Compound	Space group	System	Method	Remark	Result
diffusion of the O vacancy along the (01-12) twin boundary in corundum Al2O3	-	charge 0	GGA-PBEsol	the same calculation in r2SCAN missed its lab check; not relaxed in its magnetic state	migration barrier (along [01-1-1]) 3.22 eV; migration barrier in the easiest direction minus the bulk's -0.94 eV; migration barrier in the easiest direction minus the bulk's, plus the segregation energy -1.06 eV
ordered Hf0.5Zr0.5O2	Pc, no. 7	vacancy-Mg pair (VO–MgHf), O site, 2 Hf + 1 Zr neighbours at a mean 2.11 Å, net moment 1 μB at charge +1 and 0 μB at charge 0	r²SCAN	one charge is never the lowest (negative U)	mass-weighted displacement ΔQ between the charge states (+1/0) 2.47 amu^½ Å; largest displacement of an atom between the charge states (+1/0) 0.15 Å
hydroxylated α-cristobalite SiO2(101) with 4.9 single silanols per nm²	-	reaction O-Mn(EtCp)* + HCOOH → O-Mn(O2CH)* + EtCpH (co-reactant's ligand exchange; following O-H* + Mn(EtCp)2 → O-Mn(EtCp)* + EtCpH; the grafted Mn is bonded to one O and one OH of the surface), A = 1.63 nm² per surface cell	RPBE//r²SCAN+rVV10	r2SCAN+rVV10 missed its lab check on barriers	activation barrier (largest rise from a minimum to a saddle) 0.16 eV; transition-state energy (relative to the separated reactants) -0.03 eV; reverse barrier (largest rise from a minimum to a saddle) 0.79 eV; overall barrier (largest rise from any state to a later one, desorption included) 0.16 eV
reduced-density amorphous InGaZnO4 (ρ = 5.24 g cm⁻³)	-	O atom (bonded to 1 In and 2 Ga; 2.80 Å from the defect) at an O vacancy holding two H (charge 0; as two H on metals; the missing O was bonded to 1 In, 1 Ga and 1 Zn; nearest metals Ga at 1.7 Å, Zn at 2.0 Å, In at 2.6 Å, Zn at 3.0 Å and In at 3.6 Å)	r²SCAN	not checked against measurements; a learned potential made the glass; includes a lasting rearrangement of the glass; with the core hole its sign may differ	initial-state O 1s binding-energy shift (relative to its element's mean in the defect-free film) 0.06 eV; initial-state O 1s binding-energy shift (relative to the same atom without the defect) -0.02 eV
a-Si2N2O (1.7 NH2 nm⁻², 3.4 OH nm⁻², 3.4 NH nm⁻²)	-	etch step (*NH)2(*O)Si(OH) + HF(g) → (*NH)2SiF(OH) + *OH (HF breaking the Si-O back bond), Si site with initial bond lengths Si-O 1.62, 1.66 Å and Si-N 1.70, 1.73 Å, breaking the 1.66 Å bond, 1.18 nm² cell	r²SCAN+rVV10	not checked against measurements; its edge-sharing tetrahedra may be unusually reactive; one patch of a glass that a learned potential made; one site of one small amorphous model; the product has a lower form; the surface is metastable, as it has a lower form	reaction energy (from the separated reactants to the product) -0.56 eV
(CH3)3CNH2 adsorbed on Mo(110) precovered with 1.7 PhEt per nm²	-	1.75 nm² cell, PhEt: ethylbenzene	rev-vdW-DF2	this method missed its lab check on clean surfaces; the search may have missed a lower arrangement of the layer	adsorption energy (negative if bound) -1.13 eV
aqueous oxidation of the Si-Si bond of Si(OH)3-SiH2CH3 (a cluster model of carbon-doped silicon) by peracetic acid	-	extra explicit H2O: 3, etchant: 1 mol/L, reaction type: multistep oxidation	PBE0-D3(BJ)/SMD//B3LYP-D4	this method missed its lab check; in ωB97M-V/SMD it lies below a neighboring minimum, so is no barrier from that side	Gibbs energy of the second transition state relative to the separated reactants (H transfer, 25 °C) 52.6 kJ/mol
Ti(cyclo[CCHCHCHCH])(CH3)2Cp adsorbed on Si/Ti-terminated Ti5Si3(0001)	-	-	r²SCAN+rVV10//rev-vdW-DF2	the same calculation in rev-vdW-DF2 missed its lab check; run without spin, with rev-vdW-DF2's change with spin added; the program warned about an electronic state; an adsorbate's ring lies on the surface, and has nearly left its metal	formation energy (against Ti(s), CH4(g) and H2(g)) 10.72 eV
cubic BN (F-43m) with Se on 3.12% of the N sites (2.7×10²¹ cm⁻³)	-	periodic array of neutral dopants, at the undoped r2SCAN lattice, no spin-orbit coupling	LAK on r²SCAN geometries	the same calculation in HSE06 missed its lab check	optical effective mass of the electrons 0.458 m_e; unscreened plasma energy 2.83 eV
cubic diamond (carbon)	-	substitutional Zn (ZnC), charge +1, spin 3/2, about Td symmetry, nucleus: C with 4 C at 1.53 to 1.54 Å, 3.72 Å from the atom with the most spin, mean of 12 alike	PBEsol on HSE06 geometries	-	isotropic ¹³C hyperfine coupling a 1.24 MHz; axial ¹³C hyperfine coupling b (A∥ = a + 2b) 0.59 MHz; net spin on the atom (in its Voronoi cell) 0.011 electrons
interface-adjacent O vacancy for o-HfO2(100) on a-SiO2	-	3.0 Å into the orthorhombic HfO2 from interface 1, total charge 0, reaction: among the atoms of the O vacancy + H2, a step that breaks Hf-H and forms Hf-H and Hf-H	HISS	one path at one site in one model; a more direct path may be much lower; a doubtful saddle; no saddle lies above both ends; not checked against measurements	energy of the transition state relative to the neutral site alone and H2 in the gas -0.47 eV
interstitial O at the interface between SiO2 and Si0.5Ge0.5(001) strained to the Si lattice	-	0.9 Å into the Si0.5Ge0.5 from interface 2, bonded to 2 Si at charge 0, bonded to 2 Si at charge -2, Fermi level at the VBM of Si0.5Ge0.5, against O2 molecules	r²SCAN	one site in one model; its depth differs with its charge; not checked against measurements	formation energy (charge -2) 0.11 eV
monoclinic (P21/c) Hf0.5Zr0.5O2 with La on 12.5% of the cation sites and compensating vacancies on 3.12% of the O sites	-	clamped to the polar phase's (001) plane at 0% biaxial strain, in its own lowest orientation, one quasi-random Hf14Zr14La4O62 cell	r²SCAN	not checked against measurements	energy relative to the polar Pca21 film -6.7 meV per formula unit
rhodium silicide (RhSi)	Pnma, no. 62	added P atom, in a Si site, the original Si pushed off it	r²SCAN	not checked against measurements; a lower pair with a displaced host atom isn't counted; may not be converged with the cell's size; may depend on the cell's size; probably only metastable against splitting into two defects	formation energy relative to that of P's most stable site (extreme Rh-rich limit, where a native defect costs no energy) 4.66 eV; formation energy relative to that of P's most stable site (extreme Si-rich limit, where a native defect costs no energy) 1.56 eV; formation energy relative to that of P's most stable site (chemical potentials midway between their two extremes) 3.11 eV
a single Ni adatom on bare β-Mo2N(001)	-	-	RPBE	the same calculation in r2SCAN+rVV10 missed its lab check on metal adatoms	adsorption energy from the free atom (negative if bound) -3.523 eV
wurtzite GaN	P63mc	Li on Ga's site next to Sc on Ga's site, net spin 3 μB at charge +1 and 2 μB at charge 0	HISS	the same atoms are lower as another defect; the spin is unsure; such barriers missed their lab check, and real ones can be far lower	Marcus capture barrier (electron capture at charge +1) 2.44 eV; classical capture barrier from the configuration-coordinate curves (hole capture at charge 0) 0.05 eV; Marcus capture barrier (hole capture at charge 0) 0.05 eV
monoclinic zirconia	-	native O interstitial (O_i), total magnetic moment 0 μB for q = 0 and 1 μB for q = -1	HSE	a lower electronic state was found; one charge is never the lowest (negative U); such values missed their lab check	relaxation energy (charge 0, from the geometry of charge -1) 2.93 eV
NH2/H-terminated AlN(10-10) (one NH2 on each surface Al, one H on each surface N)	-	band of the symmetric N-H stretch of hydrogen-bonded NH2 bonded to Al (one mode per cell) at the reacting site before the step N-H* + N-Hf(NH2)3* → (N)2Hf(NH2)2* + NH3 (earlier: HfCl4 binds at N-H and loses Cl as HCl, then NH3 replaces the grafted group's Cl with NH2, releasing HCl (three times)), in-plane cell area of 0.9 nm²	GGA-PBEsol	not checked against measurements; another conformer than in r2SCAN+rVV10; rough, from few k-points	infrared intensity (per cell, summed over both in-plane directions) 390 km/mol
gaseous GeH2(NCMe)	-	name: (acetonitrile)dihydridogermanium	binary-encounter-Bethe (BEB) theory on G0W0 levels//ωB97X-D3(BJ)	this method missed its lab check	peak total electron-impact ionization cross section 11.8 Å²
the aqueous cleavage of the Ge-Si bond of GeH3-SiH3 (a cluster model of SiGe) by acid hydrolysis with H3O⁺	-	3 further explicit waters, etchant at 1 mol/L, direct path with no adduct	ωB97M-V/SMD//B3LYP-D4	this method missed its lab check	electronic energy of the reactant complex relative to the separated reactants -20.0 kJ/mol; electronic energy of the transition state relative to the separated reactants (Ge-O forms, Ge-Si breaks and 2 H transfers) 155.5 kJ/mol; electronic energy of the product complex relative to the separated reactants -20.1 kJ/mol
the aqueous cleavage of the Zn-Te bond of Zn(OH)(H2O)2-TeH (a cluster model of ZnTe) by water	-	3 further explicit waters, in pure water, hydrolysis	ωB97M-V/SMD//B3LYP-D4	this method missed its lab check; the vibrations don't confirm a saddle; the metal has fewer neighbors than in many solids, so may react far more easily than its film; the metal may hold too few waters; ωB97M-V's barriers on metals are below measured ones	Gibbs energy barrier at 25 °C (largest rise from the reactants or any minimum reached first) 47.3 kJ/mol; log10 of the Eyring rate per bond in s⁻¹ (25 °C, in pure water) 4.5
amorphous In-Zn oxide (In:Zn = 5:1)	-	In atom (bonded to 5 O and 1 H; to 6 O without the defect; 2.14 Å from the defect) at an O vacancy holding one H (charge +1; as H on metal; the missing O was bonded to 3 In; nearest metals In at 1.9 Å, In at 2.0 Å, In at 2.1 Å, In at 3.6 Å and In at 3.7 Å)	r²SCAN	not checked against measurements; a learned potential made the glass; without the cell's charged background, about 0.2 eV higher per unit of positive charge; with the core hole its sign may differ	initial-state In 1s binding-energy shift (relative to its element's mean in the defect-free film) 0.52 eV; initial-state In 1s binding-energy shift (relative to the same atom without the defect) 0.66 eV
amorphous Ga-Zn oxide (Ga:Zn = 1:2)	-	Ga atom (bonded to 4 O; 3.98 Å from the defect) at an O vacancy (charge +2; the missing O was bonded to 1 Ga and 2 Zn; nearest metals Zn at 1.7 Å, Ga at 2.6 Å, Zn at 3.1 Å, Zn at 3.2 Å and Ga at 3.3 Å)	r²SCAN	not checked against measurements; a learned potential made the glass; without the cell's charged background, about 0.2 eV higher per unit of positive charge; with the core hole its sign may differ	initial-state Ga 1s binding-energy shift (relative to its element's mean in the defect-free film) -0.43 eV; initial-state Ga 1s binding-energy shift (relative to the same atom without the defect) -0.12 eV
gaseous WCl5(OtBu)	-	name: (tert-butoxo)pentachlorotungsten	ωB97X-D3(BJ)	-	Hirshfeld charge on the W atom 0.62 e; least positive Hirshfeld charge on one Cl atom -0.16 e; most positive Hirshfeld charge on one Cl atom -0.13 e; Hirshfeld charge on the tert-butoxo ligand 0.11 e